First-principles data

We ran DD-PBE0 on HSE06 geometries on a substitutional Li impurity at the Al site (Li_Al) in wurtzite aluminum nitride (space group P6₃mc) (charge -1, spin 1/2, about C3v symmetry, nucleus: Li with 4 N at 1.95 to 2.37 Å, part of the defect, 2.37 Å from the atom with the most spin) and found that its isotropic hyperfine constant a(⁷Li) is -7.21 MHz, its ⁷Li dipolar hyperfine coupling T (A∥ = a_iso + 2T) is 2.52 MHz, its CQ(⁷Li) is -0.41 MHz and its Voronoi spin population of the atom is 0.018 electrons.